Relaxed structures from a DFT study of these cases:
- a 2-atom In cluster on monolayer MoTe2
- a single In adatom on monolayer MoTe2
- a 3-atom In cluster on monolayer MoTe2
- a 4-atom In cluster on monolayer MoTe2
- a 5-atom In cluster on monolayer MoTe2
- a 6-atom In cluster on monolayer MoTe2

They can include metastable forms and reference structures, such as a clean host or a free molecule. Learned potentials proposed many of the starting structures, and made any amorphous part.

A slab (InMo16Te32, net moment 1 μB), relaxed in r2SCAN+rVV10:
49
Lattice="14.1584 0 0 7.0792 12.2615 0 0 0 22.1" pbc="T T F"
Te 1.769 1.02 1.998
Te 5.311 1.023 2.01
Te 8.851 1.027 1.991
Te 12.387 1.017 1.999
Te 3.538 4.084 2.004
Te 7.083 4.088 1.993
Te 10.622 4.089 1.997
Te 14.161 4.084 1.988
Te 5.306 7.151 2.01
Te 8.844 7.153 1.998
Te 12.387 7.155 1.988
Te 15.922 7.15 1.991
Te 7.085 10.221 1.994
Te 10.617 10.218 2.002
Te 14.155 10.22 2.004
Te 17.694 10.217 2.006
Mo 3.533 -0.001 3.797
Mo 7.093 0.007 3.797
Mo 10.608 0.018 3.79
Mo 1.77 3.062 3.796
Mo 5.318 3.074 3.797
Mo 8.85 3.065 3.791
Mo 12.396 3.064 3.789
Mo 7.09 6.116 3.792
Mo 10.621 6.136 3.789
Mo 14.135 6.117 3.78
Mo 17.687 6.127 3.798
Mo 5.325 9.206 3.799
Mo 8.844 9.196 3.796
Mo 12.387 9.194 3.795
Mo 15.922 9.189 3.798
Mo 7.08 12.258 3.796
Te 1.768 1.021 5.594
Te 5.313 1.024 5.585
Te 8.849 1.035 5.598
Te 12.388 1.026 5.584
Te 3.537 4.08 5.588
Te 7.089 4.081 5.597
Te 10.624 4.09 5.58
Te 14.155 4.087 5.589
Te 8.854 7.149 5.587
Te 12.387 7.148 5.59
Te 5.3 7.154 5.579
Te 15.938 7.159 5.61
Te 7.088 10.224 5.598
Te 10.618 10.217 5.591
Te 14.153 10.22 5.587
Te 17.694 10.207 5.586
In 17.755 8.203 8.114

A slab (InMo16Te32, net moment 1 μB), relaxed in r2SCAN+rVV10:
49
Lattice="14.1584 0 0 7.0792 12.2615 0 0 0 22.1" pbc="T T F"
Te 1.782 1.015 1.987
Te 5.31 1.023 2.004
Te 8.839 1.016 1.988
Te 12.391 1.013 2.017
Te 3.541 4.085 1.997
Te 7.079 4.085 1.997
Te 10.612 4.094 2.016
Te 14.164 4.09 2.02
Te 5.309 7.153 2.008
Te 8.848 7.155 1.996
Te 12.388 7.167 1.987
Te 15.927 7.154 1.997
Te 7.081 10.216 1.996
Te 10.618 10.217 2.006
Te 14.159 10.218 2.004
Te 17.696 10.219 1.997
Mo 3.539 0.002 3.797
Mo 7.081 0.001 3.797
Mo 1.804 3.029 3.795
Mo 8.82 3.033 3.794
Mo 5.309 3.074 3.794
Mo 12.382 3.062 3.793
Mo 7.085 6.128 3.795
Mo 17.692 6.127 3.795
Mo 10.631 6.178 3.795
Mo 14.144 6.178 3.794
Mo 8.839 9.19 3.794
Mo 12.39 9.195 3.797
Mo 15.935 9.192 3.794
Mo 19.468 9.203 3.795
Mo 7.126 12.248 3.795
Mo 17.655 12.253 3.794
Te 1.79 1.01 5.607
Te 5.31 1.024 5.585
Te 8.831 1.012 5.606
Te 12.39 0.994 5.564
Te 3.546 4.086 5.59
Te 7.073 4.085 5.589
Te 10.595 4.103 5.564
Te 14.18 4.1 5.561
Te 5.309 7.153 5.582
Te 8.845 7.159 5.591
Te 12.388 7.175 5.606
Te 15.93 7.159 5.59
Te 7.083 10.212 5.591
Te 10.617 10.217 5.584
Te 14.16 10.218 5.585
Te 17.693 10.214 5.589
In 12.394 3.068 7.97

A slab (InMo16Te32, net moment 0.7 μB), relaxed in PBEsol:
49
Lattice="13.9651 0 0 6.9826 12.0942 0 0 0 21.7983" pbc="T T F"
Te 1.748 1.005 1.912
Te 5.236 1.005 1.938
Te 8.725 1.006 1.916
Te 3.49 4.027 1.932
Te 6.983 4.027 1.932
Te 5.238 7.055 1.942
Te 8.733 7.056 1.933
Te 12.218 7.059 1.912
Te 15.706 7.057 1.932
Te 6.986 10.082 1.933
Te 10.477 10.08 1.94
Te 13.963 10.079 1.937
Te 17.452 10.081 1.932
Te 12.22 1.01 1.964
Te 10.476 4.03 1.964
Te 13.965 4.031 1.967
Mo 0.04 0.002 3.744
Mo 3.477 0.01 3.741
Mo 6.995 0.007 3.74
Mo 1.768 2.985 3.744
Mo 5.237 3.024 3.737
Mo 8.708 2.992 3.744
Mo 6.992 6.041 3.74
Mo 17.448 6.042 3.74
Mo 10.495 6.081 3.745
Mo 13.943 6.086 3.743
Mo 8.727 9.07 3.738
Mo 12.221 9.054 3.74
Mo 15.711 9.07 3.737
Mo 19.201 9.082 3.74
Mo 17.418 12.093 3.744
Mo 12.218 3.023 3.771
Te 5.237 1.006 5.539
Te 12.219 0.967 5.533
Te 3.502 4.028 5.546
Te 6.971 4.028 5.547
Te 10.438 4.051 5.534
Te 14.003 4.053 5.529
Te 5.238 7.055 5.537
Te 8.726 7.066 5.546
Te 15.713 7.067 5.546
Te 6.991 10.071 5.546
Te 10.477 10.08 5.538
Te 13.963 10.08 5.54
Te 17.447 10.07 5.547
Te 1.758 1 5.577
Te 8.715 1 5.572
Te 12.219 7.07 5.577
In 12.236 3.031 7.902

A slab (InMo16Te32, net moment 0.9 μB), relaxed in rev-vdW-DF2:
49
Lattice="14.1524 0 0 7.0762 12.2564 0 0 0 22.0907" pbc="T T F"
Te 1.777 1.016 1.958
Te 5.307 1.02 1.987
Te 8.837 1.017 1.96
Te 12.383 1.018 2.005
Te 3.536 4.083 1.981
Te 7.078 4.082 1.981
Te 10.611 4.087 2.005
Te 14.157 4.088 2.008
Te 5.308 7.15 1.985
Te 8.849 7.149 1.982
Te 15.918 7.149 1.981
Te 12.382 7.159 1.958
Te 7.078 10.217 1.982
Te 10.616 10.214 1.988
Te 14.151 10.214 1.987
Te 17.689 10.217 1.981
Mo 0.047 0.002 3.794
Mo 3.526 0.008 3.793
Mo 7.087 0.006 3.793
Mo 10.569 0.001 3.794
Mo 1.793 3.02 3.794
Mo 8.824 3.024 3.794
Mo 5.307 3.068 3.79
Mo 12.381 3.063 3.806
Mo 7.08 6.126 3.792
Mo 17.687 6.126 3.792
Mo 10.639 6.167 3.794
Mo 14.127 6.171 3.793
Mo 8.841 9.19 3.79
Mo 12.384 9.178 3.793
Mo 15.925 9.19 3.79
Mo 19.46 9.197 3.792
Te 1.786 1.011 5.632
Te 5.307 1.02 5.596
Te 8.829 1.012 5.629
Te 12.383 0.988 5.58
Te 3.545 4.083 5.601
Te 7.069 4.083 5.601
Te 10.585 4.102 5.58
Te 14.182 4.103 5.576
Te 5.308 7.15 5.598
Te 8.844 7.156 5.6
Te 12.383 7.169 5.632
Te 15.923 7.157 5.601
Te 7.082 10.209 5.6
Te 10.616 10.214 5.595
Te 14.152 10.214 5.596
Te 17.685 10.209 5.601
In 12.396 3.07 8.028

A slab (InMo16Te32, net moment 1 μB), relaxed in r2SCAN+rVV10:
49
Lattice="14.1584 0 0 7.0792 12.2615 0 0 0 22.1" pbc="T T F"
Te 1.758 1.022 1.975
Te 12.396 1.022 1.999
Te 8.907 1.056 1.956
Te 3.55 4.081 1.99
Te 7.089 4.08 1.996
Te 10.624 4.091 1.998
Te 14.169 4.092 2.018
Te 8.846 7.142 2.002
Te 12.382 7.137 1.97
Te 5.306 7.151 2.008
Te 15.926 7.166 1.99
Te 7.07 10.218 2.002
Te 10.584 10.199 1.98
Te 17.695 10.229 1.994
Te 5.313 0.983 2.062
Te 14.119 10.246 2.07
Mo 10.627 0.007 3.799
Mo 14.164 0.015 3.792
Mo 7.234 0.1 3.811
Mo 1.795 3.047 3.793
Mo 5.32 3.1 3.795
Mo 8.863 3.07 3.799
Mo 12.383 3.062 3.794
Mo 7.083 6.118 3.795
Mo 10.637 6.125 3.792
Mo 17.68 6.122 3.79
Mo 14.154 6.162 3.793
Mo 12.28 9.124 3.795
Mo 8.834 9.185 3.796
Mo 15.963 9.188 3.794
Mo 19.456 9.206 3.795
Mo 10.517 12.205 3.795
Te 5.283 1.002 5.518
Te 14.12 10.211 5.508
Te 1.75 1.024 5.61
Te 12.407 1.024 5.588
Te 8.939 1.074 5.649
Te 3.544 4.09 5.592
Te 7.086 4.092 5.598
Te 10.632 4.1 5.59
Te 14.17 4.093 5.567
Te 8.846 7.141 5.583
Te 12.38 7.129 5.615
Te 5.303 7.15 5.575
Te 15.931 7.156 5.592
Te 7.069 10.219 5.583
Te 10.574 10.193 5.612
Te 17.704 10.22 5.599
In 14.054 12.191 7.92

A slab (InMo16Te32), relaxed in PBEsol:
49
Lattice="13.9651 0 0 6.9826 12.0942 0 0 0 21.7983" pbc="T T F"
Te 8.72 1.003 1.941
Te 12.218 1.007 1.932
Te 3.494 4.039 1.925
Te 6.991 4.032 1.94
Te 10.472 4.032 1.931
Te 13.958 4.028 1.935
Te 5.236 7.055 1.918
Te 8.726 7.063 1.941
Te 15.719 7.053 1.925
Te 6.987 10.073 1.942
Te 10.466 10.075 1.883
Te 17.462 10.086 1.937
Te 1.752 1.004 1.951
Te 5.237 1.002 1.966
Te 12.219 7.063 1.95
Te 13.961 10.08 1.969
Mo 10.475 0.007 3.747
Mo 8.737 3.02 3.747
Mo 12.208 3.018 3.742
Mo 15.716 3.045 3.739
Mo 5.232 3.054 3.74
Mo 10.466 6.038 3.739
Mo 13.985 6.041 3.739
Mo 3.502 6.053 3.735
Mo 6.966 6.059 3.738
Mo 5.237 9.051 3.738
Mo 8.761 9.09 3.743
Mo 12.147 9.102 3.744
Mo 15.74 9.05 3.739
Mo 10.468 12.019 3.744
Mo 20.935 12.092 3.739
Mo 7 0.012 3.772
Te 1.742 1.005 5.528
Te 5.199 1.029 5.525
Te 6.986 4.046 5.546
Te 13.96 4.029 5.545
Te 15.726 7.043 5.549
Te 8.724 7.06 5.537
Te 12.215 7.053 5.528
Te 13.966 10.034 5.521
Te 6.985 10.072 5.537
Te 17.471 10.075 5.548
Te 8.752 1.022 5.569
Te 12.229 1.007 5.554
Te 3.489 4.05 5.55
Te 10.479 4.042 5.554
Te 5.235 7.054 5.555
Te 10.462 10.072 5.609
In 13.804 11.992 7.906

A slab (InMo16Te32, net moment 1 μB), relaxed in rev-vdW-DF2:
49
Lattice="14.1524 0 0 7.0762 12.2564 0 0 0 22.0907" pbc="T T F"
Te 8.887 1.046 1.929
Te 1.761 1.023 1.961
Te 5.312 0.992 2.042
Te 12.382 1.017 1.989
Te 3.545 4.08 1.97
Te 7.085 4.079 1.978
Te 10.611 4.087 1.988
Te 14.159 4.09 2.002
Te 5.304 7.148 1.994
Te 8.844 7.146 1.983
Te 12.38 7.143 1.96
Te 15.921 7.158 1.97
Te 7.072 10.215 1.982
Te 10.588 10.199 1.958
Te 14.131 10.232 2.042
Te 17.69 10.224 1.977
Mo 0.011 0.011 3.791
Mo 10.598 0.006 3.797
Mo 7.219 0.083 3.805
Mo 1.794 3.048 3.792
Mo 8.843 3.047 3.797
Mo 5.314 3.104 3.793
Mo 12.375 3.06 3.793
Mo 7.084 6.117 3.793
Mo 10.631 6.132 3.791
Mo 17.672 6.118 3.789
Mo 14.151 6.16 3.792
Mo 12.292 9.143 3.794
Mo 8.836 9.188 3.793
Mo 15.963 9.177 3.793
Mo 19.454 9.205 3.793
Mo 10.526 12.202 3.794
Te 5.287 1.009 5.532
Te 14.133 10.202 5.53
Te 1.753 1.024 5.622
Te 12.393 1.018 5.597
Te 3.541 4.089 5.61
Te 7.081 4.093 5.614
Te 10.617 4.095 5.598
Te 14.16 4.091 5.582
Te 5.303 7.147 5.587
Te 8.844 7.145 5.599
Te 12.377 7.135 5.622
Te 15.927 7.15 5.61
Te 7.072 10.214 5.599
Te 10.579 10.193 5.631
Te 17.7 10.214 5.615
Te 8.909 1.058 5.669
In 14.013 12.172 8.015

A slab (In2Mo16Te32, net moment 2 μB), relaxed in r2SCAN+rVV10:
50
Lattice="14.1584 0 0 7.0792 12.2615 0 0 0 22.1" pbc="T T F"
Te 14.162 4.022 1.928
Te 1.766 1.018 1.993
Te 5.3 1.029 1.998
Te 8.848 1.026 1.995
Te 12.385 1.018 2.003
Te 3.534 4.085 2.001
Te 7.083 4.094 2.006
Te 10.626 4.091 1.99
Te 5.31 7.152 1.991
Te 8.852 7.158 1.986
Te 15.923 7.162 2.037
Te 7.077 10.206 2.015
Te 10.591 10.239 1.972
Te 14.159 10.229 2.026
Te 17.708 10.223 1.989
Te 12.426 7.172 2.063
Mo 0 -0.001 3.794
Mo 3.518 0.004 3.794
Mo 7.075 0.04 3.798
Mo 5.303 3.067 3.791
Mo 8.866 3.066 3.791
Mo 12.408 3.073 3.79
Mo 15.901 3.055 3.791
Mo 14.203 5.949 3.784
Mo 3.572 6.123 3.796
Mo 10.578 6.116 3.789
Mo 7.084 6.151 3.794
Mo 8.864 9.187 3.801
Mo 19.454 9.184 3.8
Mo 12.318 9.303 3.809
Mo 15.968 9.251 3.816
Mo 17.699 12.257 3.793
Te 12.427 7.142 5.488
Te 15.921 7.129 5.54
Te 1.761 1.023 5.593
Te 5.293 1.042 5.589
Te 8.854 1.038 5.591
Te 12.387 1.024 5.581
Te 14.161 4.015 5.646
Te 3.535 4.076 5.582
Te 7.082 4.092 5.575
Te 10.625 4.086 5.586
Te 5.317 7.145 5.603
Te 8.851 7.149 5.603
Te 7.077 10.211 5.581
Te 17.729 10.239 5.611
Te 10.572 10.252 5.629
Te 14.155 10.257 5.594
In 12.454 8.667 8.122
In 15.681 8.827 8.128

A slab (In2Mo16Te32, net moment 2 μB), relaxed in r2SCAN+rVV10:
50
Lattice="14.1584 0 0 7.0792 12.2615 0 0 0 22.1" pbc="T T F"
Te 12.331 7.191 1.934
Te 1.772 0.976 1.963
Te 5.31 1.006 1.999
Te 8.857 1.021 2.017
Te 12.395 1.018 1.984
Te 3.555 4.083 2.02
Te 7.086 4.085 1.994
Te 10.624 4.094 1.987
Te 5.324 7.161 1.976
Te 8.841 7.15 2.013
Te 15.935 7.15 2.03
Te 7.067 10.223 2.02
Te 10.611 10.221 2
Te 14.154 10.209 2.005
Te 17.696 10.216 1.998
Te 14.191 4.111 2.06
Mo 14.157 0.021 3.804
Mo 1.827 2.936 3.793
Mo 5.35 3.041 3.793
Mo 12.35 3.034 3.785
Mo 8.859 3.089 3.795
Mo 7.061 6.128 3.796
Mo 10.637 6.137 3.793
Mo 3.615 6.155 3.801
Mo 14.031 6.264 3.782
Mo 8.849 9.202 3.799
Mo 12.365 9.184 3.797
Mo 15.936 9.223 3.803
Mo 19.452 9.182 3.8
Mo 14.151 12.249 3.796
Mo 10.608 12.252 3.8
Mo 17.724 12.254 3.798
Te 14.173 4.119 5.468
Te 15.916 7.147 5.549
Te 1.771 0.976 5.635
Te 5.319 1.005 5.592
Te 8.856 1.024 5.572
Te 12.387 1.028 5.606
Te 3.567 4.072 5.56
Te 7.093 4.083 5.596
Te 10.627 4.093 5.594
Te 8.845 7.147 5.578
Te 5.333 7.163 5.62
Te 12.33 7.189 5.644
Te 7.068 10.219 5.582
Te 10.614 10.216 5.595
Te 14.147 10.216 5.59
Te 17.699 10.225 5.604
In 15.184 3.204 8.181
In 17.211 5.783 8.151

A slab (In2Mo16Te32, net moment 2 μB), relaxed in r2SCAN+rVV10:
50
Lattice="14.1584 0 0 7.0792 12.2615 0 0 0 22.1" pbc="T T F"
Te 8.793 1.058 1.932
Te 1.781 1.028 1.984
Te 5.302 1.021 2.006
Te 12.397 1.013 2.038
Te 3.527 4.092 2.016
Te 7.071 4.086 1.995
Te 10.615 4.079 2.004
Te 14.158 4.088 1.993
Te 5.312 7.115 1.97
Te 8.849 7.14 1.999
Te 12.397 7.151 2.01
Te 15.934 7.151 1.985
Te 7.092 10.215 2.022
Te 10.622 10.217 1.995
Te 14.164 10.223 1.989
Te 17.733 10.24 2.061
Mo 0.074 0.011 3.813
Mo 3.53 0.002 3.795
Mo 7.095 0.011 3.79
Mo 10.488 0.124 3.783
Mo 5.309 3.069 3.796
Mo 8.825 3.05 3.793
Mo 12.4 3.096 3.8
Mo 15.911 3.057 3.799
Mo 7.07 6.114 3.796
Mo 10.614 6.122 3.793
Mo 14.181 6.125 3.796
Mo 17.695 6.15 3.802
Mo 5.369 9.081 3.803
Mo 8.882 9.175 3.796
Mo 12.396 9.213 3.791
Mo 15.895 9.166 3.786
Te 12.37 1.023 5.543
Te 17.71 10.251 5.481
Te 1.801 1.038 5.615
Te 5.309 1.019 5.58
Te 8.788 1.058 5.643
Te 3.531 4.089 5.582
Te 7.074 4.081 5.594
Te 10.607 4.087 5.584
Te 14.159 4.097 5.604
Te 5.314 7.1 5.627
Te 8.858 7.133 5.589
Te 12.394 7.154 5.574
Te 15.926 7.158 5.604
Te 7.108 10.198 5.589
Te 10.634 10.214 5.593
Te 14.161 10.224 5.586
In 18.941 9.457 8.142
In 20.812 12.097 8.132

A slab (In2Mo16Te32), relaxed in PBEsol:
50
Lattice="13.9651 0 0 6.9826 12.0942 0 0 0 21.7983" pbc="T T F"
Te 5.243 1.008 1.928
Te 12.22 1 1.909
Te 6.979 4.039 1.93
Te 10.47 4.029 1.93
Te 13.949 4.021 1.939
Te 5.246 7.068 1.912
Te 12.208 7.067 1.898
Te 10.481 10.076 1.936
Te 13.975 10.074 1.927
Te 1.738 1.002 1.954
Te 8.738 1.006 1.95
Te 3.489 4.03 1.958
Te 15.716 7.048 1.957
Te 8.721 7.052 1.955
Te 6.978 10.089 1.96
Te 17.465 10.075 1.952
Mo 10.506 0.009 3.747
Mo 5.263 3.015 3.743
Mo 8.72 3.041 3.738
Mo 12.196 2.977 3.734
Mo 6.947 6.045 3.745
Mo 3.549 6.065 3.748
Mo 10.503 6.054 3.736
Mo 13.907 6.058 3.717
Mo 8.738 9.081 3.745
Mo 12.234 9.058 3.736
Mo 15.709 9.089 3.748
Mo 10.493 12.088 3.737
Mo 13.958 12.082 3.737
Mo 13.934 0.03 3.762
Mo 15.694 3.025 3.75
Mo 5.237 9.047 3.755
Te 1.756 0.999 5.548
Te 5.253 0.999 5.548
Te 8.729 1.011 5.529
Te 3.503 4.02 5.531
Te 10.469 4.032 5.537
Te 13.926 4.053 5.518
Te 8.729 7.049 5.531
Te 15.69 7.038 5.511
Te 10.49 10.071 5.544
Te 12.221 1.02 5.593
Te 6.991 4.03 5.561
Te 5.238 7.055 5.591
Te 12.212 7.066 5.561
Te 6.984 10.08 5.552
Te 13.963 10.081 5.55
Te 17.461 10.085 5.552
In 15.012 2.993 8.101
In 16.885 5.691 8.081

A slab (In2Mo16Te32), relaxed in rev-vdW-DF2:
50
Lattice="14.1524 0 0 7.0762 12.2564 0 0 0 22.0907" pbc="T T F"
Te 1.762 1.014 1.997
Te 5.314 1.021 1.977
Te 8.851 1.017 1.991
Te 12.379 1.008 1.953
Te 3.538 4.085 1.991
Te 7.076 4.092 1.98
Te 10.611 4.084 1.981
Te 14.138 4.078 1.963
Te 15.923 7.142 2.003
Te 5.318 7.161 1.957
Te 8.839 7.152 1.993
Te 12.368 7.16 1.954
Te 7.074 10.221 2.003
Te 10.622 10.213 1.987
Te 14.159 10.212 1.979
Te 17.698 10.21 1.998
Mo 10.637 0.01 3.798
Mo 14.115 0.023 3.807
Mo 12.377 3.019 3.776
Mo 5.327 3.055 3.793
Mo 8.839 3.069 3.79
Mo 15.9 3.078 3.785
Mo 3.594 6.144 3.791
Mo 7.051 6.134 3.795
Mo 10.629 6.14 3.789
Mo 14.098 6.122 3.768
Mo 5.309 9.169 3.805
Mo 8.855 9.199 3.799
Mo 12.396 9.184 3.794
Mo 15.918 9.211 3.801
Mo 14.147 12.248 3.794
Mo 10.636 12.252 3.795
Te 1.773 1.027 5.593
Te 5.321 1.019 5.611
Te 8.847 1.023 5.597
Te 12.383 1.033 5.642
Te 3.54 4.079 5.584
Te 7.086 4.086 5.61
Te 10.618 4.082 5.584
Te 14.134 4.101 5.581
Te 5.309 7.147 5.642
Te 8.844 7.147 5.598
Te 15.904 7.128 5.561
Te 12.377 7.154 5.614
Te 7.076 10.218 5.609
Te 10.628 10.21 5.605
Te 14.152 10.216 5.612
Te 17.695 10.217 5.61
In 17.012 5.671 8.24
In 15.008 2.875 8.288

A slab (In3Mo16Te32, net moment 1 μB), relaxed in r2SCAN+rVV10:
51
Lattice="14.1584 0 0 7.0792 12.2615 0 0 0 22.1" pbc="T T F"
Te 1.774 1.024 2.012
Te 5.303 1.027 2.002
Te 8.843 1.022 2.002
Te 12.389 1.021 2.008
Te 3.541 4.091 2.011
Te 7.077 4.094 2.01
Te 10.618 4.077 1.975
Te 14.165 4.057 1.958
Te 5.309 7.153 2.005
Te 8.839 7.162 2.005
Te 12.406 7.157 2.013
Te 15.945 7.155 2.009
Te 7.073 10.217 1.997
Te 10.595 10.233 1.985
Te 14.165 10.218 2.017
Te 17.705 10.22 1.992
Mo 3.542 0.001 3.804
Mo 7.069 0.02 3.799
Mo 5.308 3.062 3.801
Mo 8.86 3.071 3.793
Mo 12.396 3.083 3.787
Mo 15.91 3.076 3.798
Mo 14.196 6.05 3.771
Mo 3.556 6.13 3.808
Mo 7.067 6.136 3.806
Mo 10.605 6.099 3.769
Mo 8.836 9.218 3.803
Mo 12.343 9.243 3.781
Mo 15.962 9.209 3.803
Mo 19.466 9.199 3.797
Mo 7.08 12.252 3.796
Mo 17.693 12.254 3.793
Te 12.404 7.127 5.508
Te 1.765 1.03 5.591
Te 5.307 1.035 5.602
Te 8.85 1.03 5.59
Te 12.385 1.03 5.579
Te 3.539 4.08 5.594
Te 7.082 4.083 5.589
Te 10.623 4.086 5.59
Te 14.154 4.07 5.612
Te 8.866 7.142 5.571
Te 15.919 7.138 5.575
Te 5.311 7.157 5.606
Te 7.07 10.223 5.601
Te 10.609 10.221 5.614
Te 14.153 10.22 5.581
Te 17.709 10.228 5.603
In 15.36 8.843 8.229
In 12.369 8.045 8.302
In 9.377 8.803 8.257

A slab (In3Mo16Te32, net moment 3 μB), relaxed in r2SCAN+rVV10:
51
Lattice="14.1584 0 0 7.0792 12.2615 0 0 0 22.1" pbc="T T F"
Te 1.778 1.018 2.018
Te 5.307 1.022 1.997
Te 8.852 1.027 1.991
Te 12.39 1.022 2.005
Te 3.538 4.09 1.997
Te 7.079 4.086 1.997
Te 10.62 4.086 2.002
Te 14.159 4.087 2.005
Te 12.386 7.148 1.991
Te 15.926 7.145 1.993
Te 5.307 7.153 1.996
Te 8.85 7.152 1.996
Te 7.076 10.219 1.996
Te 10.618 10.219 1.997
Te 14.159 10.219 2.029
Te 17.703 10.223 1.994
Mo 7.083 0.043 3.796
Mo 10.61 0.011 3.794
Mo 1.774 3.073 3.801
Mo 5.305 3.068 3.787
Mo 8.848 3.064 3.793
Mo 12.39 3.065 3.797
Mo 3.541 6.13 3.791
Mo 7.08 6.13 3.786
Mo 10.62 6.132 3.792
Mo 14.147 6.133 3.794
Mo 5.313 9.194 3.79
Mo 8.844 9.197 3.786
Mo 12.355 9.171 3.796
Mo 15.962 9.173 3.785
Mo 7.076 12.254 3.8
Mo 10.637 12.251 3.81
Te 1.773 1.021 5.591
Te 5.314 1.033 5.6
Te 8.853 1.036 5.601
Te 12.388 1.022 5.59
Te 3.545 4.092 5.59
Te 7.078 4.092 5.581
Te 10.615 4.09 5.585
Te 14.157 4.088 5.59
Te 5.316 7.148 5.586
Te 12.379 7.143 5.601
Te 15.928 7.145 5.588
Te 8.845 7.15 5.58
Te 7.079 10.211 5.589
Te 10.611 10.208 5.598
Te 14.148 10.225 5.559
Te 17.705 10.221 5.583
In 15.696 9.342 8.213
In 12.734 11.026 8.301
In 14.267 10.155 10.718

A slab (In3Mo16Te32, net moment 1 μB), relaxed in r2SCAN+rVV10:
51
Lattice="14.1584 0 0 7.0792 12.2615 0 0 0 22.1" pbc="T T F"
Te 1.771 1.006 1.996
Te 5.312 1.009 2.004
Te 8.845 1.018 2.011
Te 12.382 1.018 1.999
Te 3.543 4.089 1.983
Te 7.096 4.095 1.979
Te 10.619 4.085 2.011
Te 14.145 4.096 1.996
Te 5.324 7.163 1.979
Te 8.851 7.154 2.008
Te 12.382 7.159 1.992
Te 15.918 7.162 2.005
Te 7.078 10.219 2.011
Te 10.621 10.209 1.992
Te 14.158 10.217 2.011
Te 17.693 10.216 2.011
Mo 10.62 0.001 3.803
Mo 14.144 0.004 3.799
Mo 5.339 3.074 3.768
Mo 8.839 3.068 3.8
Mo 12.385 3.051 3.799
Mo 15.919 3.06 3.763
Mo 7.073 6.127 3.793
Mo 10.627 6.136 3.799
Mo 14.132 6.143 3.797
Mo 3.562 6.152 3.768
Mo 5.307 9.187 3.8
Mo 8.857 9.2 3.799
Mo 12.383 9.193 3.798
Mo 15.923 9.204 3.81
Mo 10.616 12.233 3.796
Mo 14.163 12.253 3.81
Te 3.553 4.095 5.532
Te 1.772 1.031 5.582
Te 5.305 1.042 5.575
Te 8.852 1.025 5.598
Te 12.38 1.017 5.604
Te 7.074 4.09 5.595
Te 10.617 4.087 5.592
Te 14.168 4.084 5.582
Te 5.31 7.147 5.595
Te 15.944 7.139 5.575
Te 8.846 7.151 5.59
Te 12.386 7.155 5.607
Te 7.078 10.216 5.592
Te 10.619 10.214 5.607
Te 14.153 10.215 5.605
Te 17.702 10.219 5.598
In 3.548 0.814 8.269
In 14.868 5.731 8.269
In 3.133 3.851 8.434

A slab (In3Mo16Te32, net moment 1 μB), relaxed in r2SCAN+rVV10:
51
Lattice="14.1584 0 0 7.0792 12.2615 0 0 0 22.1" pbc="T T F"
Te 1.767 1.015 1.995
Te 5.311 1.025 2.011
Te 8.855 1.021 2.009
Te 12.39 1.021 2.008
Te 3.539 4.073 1.997
Te 7.085 4.084 1.999
Te 10.623 4.082 2.011
Te 14.157 4.074 2.006
Te 5.321 7.16 2
Te 8.847 7.15 2.01
Te 12.371 7.161 1.974
Te 15.928 7.154 1.984
Te 7.084 10.224 1.996
Te 10.615 10.219 2.006
Te 14.143 10.229 1.976
Te 17.708 10.226 2.006
Mo 3.532 0.003 3.798
Mo 10.626 0.01 3.809
Mo 1.777 3.04 3.799
Mo 5.323 3.071 3.8
Mo 8.846 3.066 3.803
Mo 12.385 3.052 3.809
Mo 3.549 6.122 3.769
Mo 7.084 6.116 3.8
Mo 10.63 6.136 3.797
Mo 14.126 6.144 3.765
Mo 5.333 9.206 3.799
Mo 8.842 9.199 3.799
Mo 12.395 9.191 3.79
Mo 15.903 9.218 3.766
Mo 7.082 12.26 3.8
Mo 14.163 12.251 3.797
Te 15.912 7.162 5.534
Te 1.771 1.017 5.605
Te 5.313 1.018 5.589
Te 8.845 1.023 5.596
Te 12.394 1.018 5.609
Te 3.538 4.095 5.59
Te 7.088 4.082 5.606
Te 10.616 4.09 5.595
Te 14.161 4.111 5.572
Te 5.301 7.149 5.586
Te 8.854 7.151 5.591
Te 12.393 7.157 5.595
Te 7.083 10.219 5.606
Te 10.623 10.215 5.588
Te 14.156 10.213 5.594
Te 17.679 10.205 5.573
In 15.86 3.867 8.28
In 18.746 8.825 8.273
In 16.363 6.891 8.431

A slab (In3Mo16Te32, net moment 3 μB), relaxed in r2SCAN+rVV10:
51
Lattice="14.1584 0 0 7.0792 12.2615 0 0 0 22.1" pbc="T T F"
Te 1.773 1.024 2.001
Te 5.306 1.02 1.994
Te 8.85 1.021 2.029
Te 12.395 1.023 1.993
Te 3.538 4.088 2.004
Te 7.072 4.085 1.997
Te 10.624 4.087 1.986
Te 14.159 4.088 2.007
Te 5.309 7.149 1.992
Te 12.387 7.148 1.993
Te 8.849 7.15 1.993
Te 15.929 7.161 2.014
Te 7.077 10.22 1.993
Te 10.617 10.22 1.989
Te 14.16 10.221 2.005
Te 17.697 10.216 1.993
Mo 0.001 0.002 3.792
Mo 1.771 3.066 3.799
Mo 5.3 3.051 3.797
Mo 8.858 3.104 3.788
Mo 12.385 3.057 3.793
Mo 3.548 6.132 3.799
Mo 7.078 6.136 3.786
Mo 10.617 6.127 3.788
Mo 14.152 6.135 3.799
Mo 5.309 9.19 3.783
Mo 8.85 9.199 3.784
Mo 12.377 9.19 3.781
Mo 15.934 9.214 3.809
Mo 17.736 12.242 3.795
Mo 10.623 12.258 3.793
Mo 14.125 12.255 3.805
Te 1.772 1.017 5.588
Te 5.296 1.02 5.608
Te 8.86 1.014 5.574
Te 12.403 1.02 5.6
Te 3.537 4.089 5.594
Te 7.073 4.092 5.583
Te 10.622 4.091 5.597
Te 14.155 4.087 5.589
Te 5.316 7.157 5.589
Te 8.849 7.16 5.582
Te 12.379 7.153 5.587
Te 15.929 7.155 5.592
Te 7.082 10.214 5.58
Te 10.612 10.213 5.585
Te 14.147 10.213 5.593
Te 17.711 10.217 5.604
In 8.618 2.696 8.267
In 15.698 11.555 8.274
In 7.295 0.982 10.351
